Calculated properties

According to r2SCAN, Zn2SiSe4 (I-42m) has a hydrogenic donor ionization energy E_D of 41.8 meV, a hydrogenic donor radius of 19.1 Å and a static permittivity ε_s in the screened Coulomb potential of a point charge of 9.0.
According to r2SCAN+rVV10, Zn8TeSe7 (F-43m) has a hydrogenic donor ionization energy E_D of 19.8 meV, a hydrogenic donor radius of 38.0 Å and a static permittivity ε_s in the screened Coulomb potential of a point charge of 9.5.
According to PBEsol, Sm₃SbO₇ (#63) has a hydrogenic donor ionization energy E_D of 15.34 meV, a hydrogenic donor radius of 17.4 Å, a hydrogenic acceptor ionization energy E_A of 91.02 meV, an a_B* of a hydrogen-like acceptor of 3.5 Å and a static permittivity ε_s in the screened Coulomb potential of a point charge of 27.6.
According to PBEsol, SrZrO₃ (strontium zirconium oxide) (#62) has a hydrogenic donor ionization energy E_D of 10.5 meV, a hydrogenic donor radius of 18.1 Å and a static permittivity ε_s in the screened Coulomb potential of a point charge of 37.9.
According to r2SCAN+rVV10, Zn₃In₂Te₆ (#5) has a hydrogenic donor ionization energy E_D of 15.6 meV, a hydrogenic donor radius of 40.2 Å and a static permittivity ε_s in the screened Coulomb potential of a point charge of 11.5.
According to r2SCAN+rVV10, CsPrSe₂ (#166) has a hydrogenic donor ionization energy E_D of 71.2 meV, a hydrogenic donor radius of 8.6 Å and a static permittivity ε_s in the screened Coulomb potential of a point charge of 12.3.
At the r2SCAN level, Ga₂₇As₂₅N₂ (#1) shows a hydrogenic donor ionization energy E_D of 3.2 meV, a hydrogenic donor radius of 152.5 Å and a static permittivity ε_s in the screened Coulomb potential of a point charge of 14.7.
At the r2SCAN level, K₂AuP (#63) shows a hydrogenic donor ionization energy E_D of 52.5 meV, a hydrogenic donor radius of 12.4 Å and a static permittivity ε_s in the screened Coulomb potential of a point charge of 11.4.
At the r2SCAN+rVV10 level, ordered Mg₀.₅Zn₀.₅Te (#115) shows a hydrogenic donor ionization energy E_D of 30.8 meV, a hydrogenic donor radius of 26.6 Å and a static permittivity ε_s in the screened Coulomb potential of a point charge of 8.8.
According to r2SCAN+rVV10, AuGa5Te8 (P-42m) has a hydrogenic donor ionization energy E_D of 10.0 meV, a hydrogenic donor radius of 51.4 Å and a static permittivity ε_s in the screened Coulomb potential of a point charge of 14.0.
According to r2SCAN, CsCu₃S₂ (#164) has a hydrogenic donor ionization energy E_D of 208.4 meV, a hydrogenic donor radius of 5.4 Å and a static permittivity ε_s in the screened Coulomb potential of a point charge of 6.5.
According to r2SCAN, Ga8SbAs7 (F-43m) has a hydrogenic donor ionization energy E_D of 2.8 meV, a hydrogenic donor radius of 178.8 Å and a static permittivity ε_s in the screened Coulomb potential of a point charge of 14.3.
At the r2SCAN level, ScGa3N4 (Cm) shows a hydrogenic donor ionization energy E_D of 26.9 meV, a hydrogenic donor radius of 24.3 Å and a static permittivity ε_s in the screened Coulomb potential of a point charge of 11.0.
According to r2SCAN, Ag₂S (silver(I) sulfide) (#63) has a hydrogenic donor ionization energy E_D of 31.9 meV, a hydrogenic donor radius of 18.6 Å and a static permittivity ε_s in the screened Coulomb potential of a point charge of 12.1.
At the r2SCAN level, ordered Sc₀.₂₅In₀.₇₅N (#8) shows a hydrogenic donor ionization energy E_D of 14.2 meV, a hydrogenic donor radius of 41.3 Å and a static permittivity ε_s in the screened Coulomb potential of a point charge of 12.2.
At the r2SCAN level, ThOS (thorium oxide sulfide) (#129) shows a hydrogenic donor ionization energy E_D of 14.9 meV, a hydrogenic donor radius of 19.4 Å and a static permittivity ε_s in the screened Coulomb potential of a point charge of 24.6.
At the r2SCAN level, Zn₂GeSe₄ (#121) shows a hydrogenic donor ionization energy E_D of 36.5 meV, a hydrogenic donor radius of 20.7 Å and a static permittivity ε_s in the screened Coulomb potential of a point charge of 9.5.
According to r2SCAN, Li₂GaBS₄ (#82) has a hydrogenic donor ionization energy E_D of 126.8 meV, a hydrogenic donor radius of 7.6 Å and a static permittivity ε_s in the screened Coulomb potential of a point charge of 7.5.
According to r2SCAN, Cu₂CdGeTe₂S₂ (#31) has a hydrogenic donor ionization energy E_D of 11.3 meV, a hydrogenic donor radius of 51.9 Å and a static permittivity ε_s in the screened Coulomb potential of a point charge of 12.2.
At the r2SCAN+rVV10 level, Ga2GeI8 (C2/m) shows a hydrogenic donor ionization energy E_D of 181.17 meV, a hydrogenic donor radius of 5.3 Å and a static permittivity ε_s in the screened Coulomb potential of a point charge of 8.1.
At the r2SCAN level, Zn2Al2S5 (P21) shows a hydrogenic donor ionization energy E_D of 76.6 meV, a hydrogenic donor radius of 12.4 Å and a static permittivity ε_s in the screened Coulomb potential of a point charge of 7.6.
According to r2SCAN, NaCdGeAs2 (P-1) has a hydrogenic donor ionization energy E_D of 27.0 meV, a hydrogenic donor radius of 14.3 Å and a static permittivity ε_s in the screened Coulomb potential of a point charge of 17.6.
According to PBEsol, Ba₂CdSe₃ (#62) has a hydrogenic donor ionization energy E_D of 18.4 meV, a hydrogenic donor radius of 28.0 Å and a static permittivity ε_s in the screened Coulomb potential of a point charge of 13.9.
At the r2SCAN+rVV10 level, DyBiSe₃ (#160) shows a hydrogenic donor ionization energy E_D of 10.5 meV, a hydrogenic donor radius of 28.7 Å and a static permittivity ε_s in the screened Coulomb potential of a point charge of 24.7.